DFT results

formula & symmetry & method & result \\
\hline
RbHg2AsSe & I-4m2 & r²SCAN & atomic volume 34.2 Å^3/atom \\
rhombohedral Pd2ZrSrSb2 & R3m, no. 160 & PET-OMat-S (machine-learned potential) & ΔEf -0.83 eV/atom \\